Calculated properties

At the HSE06 level, NiSn2Y6 [P-62m] shows a mean density of states in a window of roughly ±0.4 eV centred on E_F of 0.942 states/eV per atom.
At the TM level, the point defect Mg_In⁰ in GeInMg2Sr [I4mm] (25-atom cell) shows a mean density of states in a window of roughly ±0.4 eV centred on E_F of 0.286 states/eV per atom.
At the PBEsol level, CaGa2Sn [Pnma] shows a mean density of states in a window of roughly ±0.4 eV centred on E_F of 0.286 states/eV per atom.
At the r2SCAN+SOC level, a neutral Pb-on-S antisite in Ta3PbS6 [P63/mcm] (40-atom cell) shows a mean density of states in a window of roughly ±0.4 eV centred on E_F of 0.300 states/eV per atom.
At the LDA level, CaMg5Sc4 [P4/mmm] shows a mean density of states in a window of roughly ±0.4 eV centred on E_F of 1.113 states/eV per atom.
At the optB88-vdW level, the point defect Pt_Cu in Al2CuPd [P4/mmm] (1 in 8) shows a mean density of states in a window of roughly ±0.4 eV centred on E_F of 0.219 states/eV per atom.
At the BLYP level, CoMo3 [Pm-3n] shows a mean density of states in a window of roughly ±0.4 eV centred on E_F of 1.197 states/eV per atom, a spin polarization near the Fermi level of -14.26 % and a largest local magnetic moment (spin contribution) of 0.906 Bohr magnetons.
According to PBEsol, ordered CoSi0.75Ge0.25 [Cm] has a mean density of states in a window of roughly ±0.4 eV centred on E_F of 0.581 states/eV per atom and an energy of mixing ΔE_mix (reference states: CoGe and CoSi, both in space group C2/m) of 7.281 meV per atom.
According to HSE06, Hf5ZrRu6 [Cmmm] has a mean density of states in a window of roughly ±0.4 eV centred on E_F of 0.152 states/eV per atom.
According to HSE03, N4Sc3Ti [Cmmm] has a mean density of states in a window of roughly ±0.4 eV centred on E_F of 0.166 states/eV per atom.
According to r2SCAN, Co6IrNi5 [Cmmm] has a mean density of states in a window of roughly ±0.4 eV centred on E_F of 0.856 states/eV per atom, a spin polarization near the Fermi level of -63.12 % and a largest local magnetic moment (spin contribution) of 2.020 Bohr magnetons.
According to HSE06, the point defect As_Se (site 1 of 2) in Se2Ta2Te4W [P3m1] (1 in 8) (remark: doubtful: the cells may differ in a second way, such as a distortion that only some of them made, so their differences needn't come from the stated change) has a mean density of states in a window of roughly ±0.4 eV centred on E_F of 0.416 states/eV per atom.
At the r2SCAN+D3(BJ)-ATM level, the point defect Si_Ti⁰ in ordered Hf0.5Ti0.5Si2 [Pmma] (48-atom cell) shows a mean density of states in a window of roughly ±0.4 eV centred on E_F of 0.244 states/eV per atom.
At the PBEsol level, the point defect N_i⁰ in Al5Co [P3m1] (48-atom cell) shows a mean density of states in a window of roughly ±0.4 eV centred on E_F of 0.486 states/eV per atom, a spin polarization near the Fermi level of -11.51 %, a net spin magnetisation per cell of 3.513 Bohr magnetons and a largest local magnetic moment (spin contribution) of 0.546 Bohr magnetons.
According to PBEsol, the point defect I_Br in Br6Na3Sm [R-3] (8.33% I) has a mean density of states in a window of roughly ±0.4 eV centred on E_F of 0.681 states/eV per atom, a spin polarization near the Fermi level of 93.51 %, a net spin magnetisation per cell of 10 Bohr magnetons and a largest local magnetic moment (spin contribution) of 5.223 Bohr magnetons.
At the r2SCAN level, the point defect Sb_Pd (10-fold site) in Pd3S [Cmcm] (2.08% Sb) (remark: doubtful: the average over energy may be far from the value at the Fermi level itself, and can even change the other way) shows a mean density of states in a window of roughly ±0.4 eV centred on E_F of 0.499 states/eV per atom.